DFT results

1. InGaN<sub>2</sub> [#8], uniaxially strained by -3% along [001]: DFT (PBEsol) direction-averaged hole mass m<sub>h</sub> (harmonic mean) 0.256 m_e, total energy per atom referenced to zero strain 9.034 meV per atom, uniaxial stress σ (positive in tension) -6.929 GPa
2. PbZn<sub>2</sub>S<sub>2</sub>Se [#156]: WC direction-averaged hole mass m<sub>h</sub> (harmonic mean) 1.812 m_e